Simulation summary

rSCAN predicts that VNbRbCsN4 (F-43m) (remark: doubtful: it includes the strain energy of another functional's geometry) has a formation energy from the elements of -0.95 eV per atom.

PBEsol predicts that Sn2SiTeSe2S (Cm) has a formation energy from the elements of -0.33 eV per atom.